Task: estimate the MACE-MPA-0 (machine-learned potential) result for a neutral Te vacancy (next to 1 Hg and 3 Mg) in MgCd2HgTe4 (P3m1) (32-atom cell, from the pure elements).
Answer: defect formation enthalpy ΔH_f 1.96 eV

Q: What does DFT-PBEsol give for a neutral Cu vacancy (VCu) (next to 4 Cu and 4 Pt) in orthorhombic Ba₂Pt₅Cu₅ (#47) (vs. pure elements, 24 atoms/cell)?
A: The defect formation enthalpy ΔH_f is 1.56 eV.

Q: What does DFT-PBEsol give for a neutral Te vacancy (4-fold site) in CsLaCdTe3 (Cmcm) (36-atom cell, from the pure elements)?
A: The defect formation enthalpy ΔH_f is 2.51 eV.

Q: What does r2SCAN+SOC give for a neutral In-on-Sb antisite (site 1 of 4) in In4GaPSb4 (Cm) (30-atom cell, from the pure elements) (remark: doubtful: it includes the strain energy of another functional's geometry)?
A: The defect formation enthalpy ΔH_f is 1.55 eV.

Task: estimate the MACE-MPA-0 (machine-learned potential) result for a neutral Si-on-Co antisite defect (SiCo) in orthorhombic Hf₃Co₄Si₄ (#71) (vs. pure elements, 33 atoms/cell).
Answer: defect formation enthalpy ΔH_f 0.85 eV

Q: What does SCAN+rVV10 give for a neutral Ta interstitial in TaAl (P63/mmc) (36-atom cell, Ta-rich) (remark: doubtful: it includes the strain energy of another functional's geometry)?
A: The defect formation enthalpy ΔH_f is 3.66 eV.

Q: What does DFT-PBEsol give for a neutral Ta-on-Al antisite defect (TaAl) in trigonal Ta₅WAl₂C₄ (#164) (vs. pure elements, 48 atoms/cell)?
A: The defect formation enthalpy ΔH_f is 1.11 eV.

Task: estimate the DFT-r2SCAN result for a neutral Bi vacancy (VBi) (next to 8 Bi and 4 La) in tetragonal CaLaBi₆ (#123) (vs. pure elements, 32 atoms/cell) (remark: doubtful).
Answer: defect formation enthalpy ΔH_f 0.40 eV

Q: What does DFT-r2SCAN give for a neutral Ca vacancy (VCa) in tetragonal Ba₂CaAu (#123) (vs. pure elements, 32 atoms/cell)?
A: The defect formation enthalpy ΔH_f is 0.89 eV.

Q: What does DFT-HSE06 give for a neutral Cu vacancy (VCu) in hexagonal Ni₂Cu₃Al₃ (#189) (vs. pure elements, 24 atoms/cell) (remark: doubtful: it includes the strain energy of another functional's geometry)?
A: The defect formation enthalpy ΔH_f is 1.08 eV.

Q: What does DFT-HSE06 give for a neutral Al-on-Y antisite defect (AlY) (17-fold site) in orthorhombic Y₃Ru₂Al₉ (#71) (vs. pure elements, 28 atoms/cell) (remark: doubtful: it includes the strain energy of another functional's geometry)?
A: The defect formation enthalpy ΔH_f is 2.51 eV.

Task: estimate the DFT-r2SCAN result for a neutral vanadium vacancy (Vac_{V}) in rhombohedral Zr₂V₃W (#166) (vs. pure elements, 24 atoms/cell).
Answer: defect formation enthalpy ΔH_f 2.71 eV

Q: What does r2SCAN+rVV10 give for a neutral H interstitial in La6SiP2Se3 (C2/m) (36-atom cell, from the pure elements) (remark: doubtful: it includes the strain energy of another functional's geometry)?
A: The defect formation enthalpy ΔH_f is -0.10 eV.

Q: What does r2SCAN+SOC give for a neutral Si vacancy (10-fold site) in Zr4NiSi4 (C2/m) (27-atom cell, from the pure elements) (remark: doubtful: it includes the strain energy of another functional's geometry)?
A: The defect formation enthalpy ΔH_f is 3.30 eV.

Q: What does DFT-r2SCAN give for a neutral Al-on-Ni antisite defect (AlNi) in tetragonal NiCu₂Al (#119) (vs. pure elements, 32 atoms/cell)?
A: The defect formation enthalpy ΔH_f is 0.39 eV.

Task: estimate the DFT-HSE06 result for a neutral Zn interstitial in Sc2Au2Zn3 (C2/m) (28-atom cell, from the pure elements) (remark: doubtful: it includes the strain energy of another functional's geometry).
Answer: defect formation enthalpy ΔH_f 0.73 eV

Task: estimate the PET-MAD-S 1.6 (machine-learned potential) result for a neutral Mg-on-Zr antisite defect (MgZr) (site 2 of 2) in orthorhombic MgZr₃ (#59) (Mg-rich limit, 32-atom supercell).
Answer: defect formation enthalpy ΔH_f 0.19 eV

Task: estimate the SCAN result for a neutral Zr vacancy (VZr) in trigonal ZrRuP (#157) (vs. pure elements, 27 atoms/cell) (remark: doubtful: it includes the strain energy of another functional's geometry).
Answer: defect formation enthalpy ΔH_f 3.12 eV

Q: What does DFT (LDA) give for a neutral Li interstitial defect (Liᵢ) in orthorhombic Rb₂KOCl (#63) (vs. pure elements, 30 atoms/cell) (remark: doubtful: it includes the strain energy of another functional's geometry)?
A: The defect formation enthalpy ΔH_f is -0.27 eV.

Q: What does SevenNet-0+D3(BJ) (machine-learned potential) give for a neutral F vacancy (site 2 of 3) in CsSc2F7 (Cmmm) (30-atom cell, from the pure elements)?
A: The defect formation enthalpy ΔH_f is 5.69 eV.

Task: estimate the DFT-r2SCAN result for a neutral Ge-on-Te antisite in a sheet of GeRhTe3 (30-atom cell, from the pure elements).
Answer: defect formation enthalpy ΔH_f 0.91 eV

Task: estimate the DFT (LDA) result for a neutral Nb vacancy (VNb) (site 1 of 4) in triclinic TiNb₄TaC₆ (#1) (vs. pure elements, 36 atoms/cell) (remark: doubtful: it includes the strain energy of another functional's geometry).
Answer: defect formation enthalpy ΔH_f 5.81 eV

Q: What does PET-OMat-S (machine-learned potential) give for a neutral Ni interstitial (Niᵢ) in orthorhombic RuNiAl₁₂ (#38) (vs. pure elements, 28 atoms/cell)?
A: The defect formation enthalpy ΔH_f is -0.61 eV.

Task: estimate the r2SCAN+SOC result for a neutral Ne interstitial defect (Neᵢ) in trigonal Pd₂SnSe₃ (#147) (vs. pure elements, 36 atoms/cell) (remark: doubtful: it includes the strain energy of another functional's geometry).
Answer: defect formation enthalpy ΔH_f 1.60 eV